First-principles data

Within PBEsol, CuCo (Fd-3m) is found to have a DOS near E_F (about ±0.4 eV) of 0.944 states/eV per atom, a spin polarisation of the electronic states near the Fermi level of -65.80 %, a largest on-site spin moment of 1.585 μ_B and an energy relative to the ordered R-3m structure of -5.116 meV/atom.

ZrNbP (Pnma) was studied in PBEsol, where its DOS near E_F (about ±0.4 eV) equals 0.592 states/eV per atom.